Calculated properties

Crystal, System, Method, Remark, ¹¹⁵In C_Q [MHz], EFG asymmetry parameter η
melt-quenched amorphous InGaZnO4 (quench rate 270 K/ps), "In atom (bonded to 5 O at 2.06 to 2.27 Å), quenched sample no. 5, free of defects", r2SCAN, "such values missed their lab check, which had only other elements; a learned potential made the glass", -103, 0.67